Simulation summary

Within HSE06 with spin-orbit coupling where it matters, at 300 K, tetragonal silver zinc gallium selenide AgZn2GaSe4 (space group I-42m) is found to have a density-of-states mass of the holes in HSE06 of 0.77 mₑ.

Within HSE06 with spin-orbit coupling where it matters, at 300 K, tetragonal ordered CuIn0.5Ga0.5Te2 (space group I-4) is found to have a density-of-states mass of the holes in HSE06 of 0.60 mₑ.

trigonal calcium zinc arsenide CaZn2As2 (space group P-3m1) was studied in HSE06 with spin-orbit coupling where it matters, at 300 K, where its density-of-states mass of the holes in HSE06 equals 0.33 mₑ.

rhombohedral Ga3O3(PO4) (space group R3m) (carriers: holes) was studied in HSE06 with spin-orbit coupling where it matters, at 300 K, where its density-of-states mass of the holes in HSE06 equals 8.03 mₑ.

CuCd2GaTe4 (space group I-42m) was studied in HSE06 with spin-orbit coupling where it matters, at 300 K, where its density-of-states mass of the holes in HSE06 equals 0.41 mₑ.

Within HSE06 with spin-orbit coupling where it matters, at 300 K, arsenopyrite-type RuSbTe is found to have a density-of-states mass of the holes in HSE06 of 0.95 mₑ.

Within HSE06 with spin-orbit coupling where it matters, at 300 K, BaZnO2 (space group P3121) (carriers: holes) is found to have a density-of-states mass of the holes in HSE06 of 4.88 mₑ.

orthorhombic copper cadmium aluminum sulfide CuCdAlS3 (space group C2221) (carriers: holes) was studied in HSE06 with spin-orbit coupling where it matters, at 300 K, where its density-of-states mass of the holes in HSE06 equals 4.36 mₑ.